Calculated properties

Task: estimate the r2SCAN on HSE06 geometries result for a substitutional Mo impurity in cubic C (Fd-3m) (-1 charge state, electron spin 1/2, approximately tetragonal (D_2d) center).
Answer: summed spin population Σρ(C) 0.28 electrons and summed spin population Σρ(Mo) 0.72 electrons